rearranged form of amorphous HfO2 with F, then modified (added HF: 5.0 per nm²), recoil ejection of H from the surface, H coordinated to 1 F of the surface and sitting 2.36 Å below the top atom, one run after a 6.498 eV kick straight out along the normal, lateral cell area 1.19 nm², 0 K by r²SCAN molecular dynamics (remark: a learned potential made the glass) => out-of-plane kinetic energy of the hydrogen atom at 1.56 fs 5.65 eV, out-of-plane kinetic energy of the hydrogen atom at 3.36 fs 3.36 eV, out-of-plane kinetic energy of the hydrogen atom at 5.95 fs 1.17 eV, out-of-plane kinetic energy of the hydrogen atom at 10.57 fs 0.36 eV, out-of-plane kinetic energy of the hydrogen atom at 17.32 fs 0.21 eV, out-of-plane kinetic energy of the hydrogen atom at 26.3 fs 0.16 eV